1. clean AlN(10-10), ordered monolayer of the carboxylic acid C7H5F9O2 (R-COOH → RCOO* + H*, R = 1H,1H,2H,2H-perfluorohexyl, H* on a surface anion): r²SCAN+rVV10 on rev-vdW-DF2 geometries (remark: this kind of calculation missed its lab check) packing density with the lowest energy per molecule (out of 2.16, 2.59 and 3.24) 2.16 molecules/nm²